Computed values

Q: What does optB88-vdW//rev-vdW-DF2 give for MoO$_{2}$Br* on the Si-terminated hexagonal MoSi$_{2}$(10-11) surface (remark: the same calculation in rev-vdW-DF2 missed its lab check on binding energies)?
A: The free energy of adsorption with harmonic vibrational contributions at 200 °C and 10 Pa is -3.31 eV, the free energy of adsorption with harmonic vibrational contributions at 300 °C and 10 Pa is -3.01 eV and the free energy of adsorption with harmonic vibrational contributions at 400 °C and 10 Pa is -2.70 eV.